DFT results

* Sn2TeS in Pmn21, #31, temperature: 300: r2SCAN+rVV10 maximum directional lattice thermal conductivity at 300 K from the Boltzmann transport equation with r2SCAN 2.15 W/mK, isotope-pure κ_ph at T = 300 K, averaged over directions (BTE, r2SCAN) 1.22 W/mK, fractional four-phonon contribution to the inverse lifetime of heat-carrying phonons at 300 K from Boltzmann transport theory at the r2SCAN level 14.3 %, Λ_50 at 300 K (phonon BTE, r2SCAN) 8.1 nm, κ_lat along the a axis at 300 K from the phonon Boltzmann equation in r2SCAN 2.15 W/mK, r2SCAN lattice thermal conductivity κ_L in the b direction at 300 K from the phonon Boltzmann equation 0.42 W/mK